DFT results

| Compound | Symmetry | System | Theory | Remark | Result |
|---|---|---|---|---|---|
| TiO₂ (anatase, (101) surface, no adsorbates) | - | ordered monolayer of the phosphonic acid C11H23O3P (R-PO(OH)2 → RPO3H* + H*, R = undec-10-enyl, H* on a surface anion), 5.17 molecules per nm², 2 per cell | rev-vdW-DF2 | not checked against measurements; protons moved, so the layer isn't quite the equation's product | average reaction energy per adsorbate (uncoated surface and gas as reference, negative = favourable) -2.64 eV; grafting energy per unit area from the vapour onto the ungrafted surface (negative = favourable) -13.6 eV/nm² |
| TaN (tantalum nitride) | Fm3̄m | unsupported 0.64-nm-thick nanosheet with (111) faces, made, 5 atomic layers, both faces Ta-terminated | PBEsol on rescaled r²SCAN geometries | not checked against measurements | energy per atom relative to the bulk crystal at 0 K (excess atoms referenced to Ta metal) 0.539 eV atom⁻¹; 0 K surface excess energy per nominal area with a metallic Ta reservoir for off-stoichiometric atoms 2.60 J/m2 |
| α-cristobalite SiO₂(101) at a hydroxyl coverage of 4.9 nm⁻² (one OH per silanol Si) | - | reaction Ge-O-H* + SiMe3(NMe2) → Ge-O-SiMe3* + HNMe2 (next cycle's ligand exchange; following O-H* + GeCl4 → O-GeCl3* + HCl and then O-GeCl3* + H2O → O-GeCl2(OH)* + HCl and then O-GeCl2(OH)* + H2O → O-GeCl(OH)2* + HCl and then O-GeCl(OH)2* + H2O → O-Ge(OH)3* + HCl; the grafted Ge is bonded to one O of the surface), 1.63 nm² cell | RPBE//r²SCAN+rVV10 | not checked against measurements | ΔE_ads of the pre-reaction complex (negative when bound) 0.00 eV; net energy change from isolated reactants to isolated products -0.50 eV; reaction energy ΔEr before product desorption, referenced to the separated reactants -0.35 eV; desorption energy E_des of the gaseous product -0.15 eV |
| HfO₂ (hafnium oxide) | P2₁/c | cleavage fracture along a (1̄11) sheet of H_i defects, baddeleyite structure, axes a < b < c, β = 100°, 4.57 H per nm² or 2 per primitive cell of the plane, neutral cell, cut between atomic planes 0.67 Å apart, with O outermost on both sides | r2SCAN | on a k-mesh that may miss the band edges | calculated Eg with the two halves rigidly pulled apart by 2.2 Å 3.21 eV |
| SiCl2F2 adsorbed on Ru/Si-terminated CsCl-type RuSi(110) precovered with 12.3 F per nm² | - | 0.97 nm² cell | rev-vdW-DF2 | the surface itself rearranges; the layer rearranges into a lower form than its reference; the layer has a lower arrangement that the search missed; may include a further rebuilding of the surface | maximum F-Si bond length within the adsorbate 1.60 Å; maximum Si-Cl bond length within the adsorbate 2.02 Å |
| silicon vacancy close to the Si(111)/SiO₂ interface | - | 0.9 Å into the Si from interface 1, at a site bonded to 1 O + 3 Si | HSE06 | one site in one model; one charge is only metastable; includes a wider rearrangement of the stack; the carrier is trapped on other atoms nearby; its rebonding leaves an atom further out short of a bond; this method missed its lab check | Et − Ev (-1/-2), Si 1.62 eV; EC − Et (-1/-2, Si) -0.49 eV; Et − Ev (-1/-2), a-SiO₂ 5.12 eV; trap level (-1/-2) below EC of a-SiO₂ 2.35 eV |
| Ga-Zn-O in the amorphous phase (Ga:Zn at. ratio 1:5) | - | Ga atom (bonded to 4 O at 1.82 to 1.91 Å), defect-free, quenched sample 5 | r2SCAN | such values missed their lab check; a learned potential made the glass | ⁷¹Ga quadrupolar coupling constant C_Q -16.5 MHz; quadrupolar asymmetry parameter ηQ 0.67 |
| wurtzite AlN | P63mc | Y on Al's site next to Zr on Al's site, charge 0, spin 1/2, about Cs symmetry, nucleus: Al with 4 N at 1.87 to 1.93 Å, 3.0 Å from the atom with the most spin | DD-PBE0 on HSE06 geometries | the isotropic part lacks core polarization | a_iso(²⁷Al) 29.2 MHz; ²⁷Al anisotropic hyperfine constant b (A∥ = a + 2b) 0.90 MHz |
| B4 zinc oxide | - | complex of a Cu atom occupying a Zn lattice site and a Na atom occupying a Zn lattice site, charge 0, spin 1, about Cs symmetry, nucleus: O with 1 Cu at 1.89 Å and 3 Zn at 2.02 to 2.04 Å, 1.89 Å from the atom with the most spin, mean of 2 alike | HSE06 | - | isotropic ¹⁷O hyperfine constant A_iso -24.6 MHz; uniaxial hyperfine constant b of the oxygen-17 nucleus (A∥ = a + 2b) -18.9 MHz; oxygen-17 quadrupole coupling constant (QCC) -4.61 MHz; electric field gradient asymmetry parameter 0.12; local spin population from Voronoi analysis 0.245 electrons; integrated s spin density inside the atomic PAW sphere 0.008 electrons |
| the aqueous cleavage of the Si-As bond of SiH2(OH)-AsH2 (a cluster model of arsenic-doped silicon) by NH2O⁻ | - | 3 further explicit waters, etchant at 1 mol/L, associative path | LC-ωPBE-D3(BJ)/SMD//B3LYP-D4 | this method missed its lab check; the change with temperature is unreliable | base-10 logarithm of the per-bond Eyring rate in s⁻¹ at 80 °C and an etchant concentration of 1 mol L⁻¹ 7.7 |
| zinc-blende gallium arsenide | - | complex of a Sn atom occupying a Ga lattice site and a Ga vacancy defect, charge -1, spin 1/2, about C1 symmetry, nucleus: Sn with 4 As at 2.58 to 2.61 Å, part of the defect, 4.6 Å from the atom with the most spin | HSE06 | probably depends on the cell's size; sensitive to the k-mesh; rough, as it's sensitive to the k-mesh; the isotropic part lacks core polarization | Fermi contact term of the ¹¹⁹Sn hyperfine interaction 11.1 MHz; A_dip(¹¹⁹Sn) (A∥ = A_iso + 2A_dip) -0.84 MHz |
| zinc-blende aluminum antimonide | - | O atom occupying a Sb lattice site, charge +1, O relaxed off the site, no free-carrier scattering | PBEsol (partly with r²SCAN force constants) + T-matrix and Boltzmann transport | the same calculation in r2SCAN missed its lab check on dopants that give free carriers; the defect's scattering is probably a little low | defect density threshold for 10% suppression of κph at T = 300 K 1.5e+18 cm^-3; defect density threshold for 50% suppression of κph at T = 300 K 2.2e+19 cm^-3 |